{"compound": "Sr3LiIn2", "space_group": "No. 10", "method": "PBEsol", "DOS near EF (about ±0.4 eV) [states/eV per atom]": 0.726, "modulus of rigidity (Hill average) [GPa]": 16.03, "VRH Young's modulus [GPa]": 39.51, "Poisson's ratio (Hill)": 0.232, "polycrystalline longitudinal elastic wave velocity vl [km s⁻¹]": 3.303, "polycrystalline transverse sound velocity [km s⁻¹]": 1.951}
{"compound": "Hf6GaSb2", "space_group": "No. 189", "system": "arsenic substituting for antimony, sublattice concentration 1/6", "method": "HSE06", "DOS near EF (about ±0.4 eV) [states/eV per atom]": 0.281}
{"compound": "Ge6C", "space_group": "No. 160", "method": "r²SCAN", "DOS near EF (about ±0.4 eV) [states/eV per atom]": 0.078}
{"compound": "Ti4NiC2", "space_group": "No. 63", "system": "aluminum substituting for nickel, sublattice concentration 1/6", "method": "PBEsol", "DOS near EF (about ±0.4 eV) [states/eV per atom]": 0.619}
{"compound": "Y2CoZn", "space_group": "No. 225", "system": "nickel substituting for cobalt, sublattice concentration 1/8", "method": "r²SCAN", "DOS near EF (about ±0.4 eV) [states/eV per atom]": 0.675}
{"compound": "TiAl3-type Pd3In", "space_group": "I4/mmm", "system": "Re substituting for Pd (site 2 of 2), 1 in 24", "method": "r²SCAN", "DOS near EF (about ±0.4 eV) [states/eV per atom]": 0.541}
{"compound": "AuAg2Sn", "space_group": "No. 119", "system": "indium substituting for silver (site 1 of 2), sublattice concentration 1/16", "method": "r²SCAN+SOC", "DOS near EF (about ±0.4 eV) [states/eV per atom]": 0.321}
{"compound": "Ba2Pd2LiAgZn2", "space_group": "No. 6", "method": "AM05", "DOS near EF (about ±0.4 eV) [states/eV per atom]": 0.457, "mixing enthalpy with respect to R3m BaPdAgZn and R3m BaPdLiZn [meV per atom]": -5.242}
{"compound": "Y3IrPd2Al3", "space_group": "No. 157", "system": "neutral antisite aluminum on the yttrium sublattice, 27 atoms per supercell", "method": "r²SCAN", "DOS near EF (about ±0.4 eV) [states/eV per atom]": 0.608}
{"compound": "Cr3Si-type Mo3Si", "system": "cadmium substituting for silicon, 12.5% Cd substitution", "method": "r²SCAN", "DOS near EF (about ±0.4 eV) [states/eV per atom]": 0.466}
{"compound": "V4AuAlC2", "space_group": "No. 187", "system": "neutral carbon vacancy, 32 atoms per supercell", "method": "r²SCAN", "DOS near EF (about ±0.4 eV) [states/eV per atom]": 0.645}
{"compound": "Ba2CaTaO6", "space_group": "C2/m", "method": "AM05", "DOS near EF (about ±0.4 eV) [states/eV per atom]": 0.840}
{"compound": "ScAl2", "space_group": "No. 194", "system": "tantalum substituting for scandium, sublattice concentration 1/12", "method": "HSE06", "DOS near EF (about ±0.4 eV) [states/eV per atom]": 0.415}
{"compound": "Ba3Nb4O12", "space_group": "No. 229", "system": "potassium substituting for barium, sublattice concentration 1/6", "method": "r²SCAN+SOC", "DOS near EF (about ±0.4 eV) [states/eV per atom]": 0.162}
{"compound": "Na6FeS4", "space_group": "No. 186", "system": "antimony substituting for iron, sublattice concentration 1/4", "method": "r²SCAN", "remark": "doubtful: the run may have ended in a false, metastable or unconverged electronic or spin state", "DOS near EF (about ±0.4 eV) [states/eV per atom]": 0.208, "DOS spin polarization near EF [%]": -92.64}
{"compound": "TaW3S4Se4", "space_group": "No. 44", "system": "neutral native tantalum interstitial, 24 atoms per supercell", "method": "rev-vdW-DF2", "DOS near EF (about ±0.4 eV) [states/eV per atom]": 0.287}